formula, symmetry, system, functional, result
rhombohedral V2CO, R-3m, +2% biaxial (0001) strain at constant perpendicular cell length, DFT (PBEsol), electronic DOS g(E_F) 0.558 states/eV per atom; mean Fermi velocity ⟨v_F⟩ 3.845 10⁵ m/s; total energy per atom referenced to zero strain 13.58 meV atom⁻¹; mean in-plane stress σ_∥ (positive = tensile) 11.86 GPa
Ni6BGa2, P-62m, on the lattice of Ni6BSi2, DFT (PBE), electronic DOS g(E_F) 0.668 states/eV per atom
InGaAsN, I212121, -, TPSS, electronic DOS g(E_F) 0.009 states/eV per atom
trigonal HfSiCSn, P3m1, -, DFT (PBE), electronic DOS g(E_F) 0.675 states/eV per atom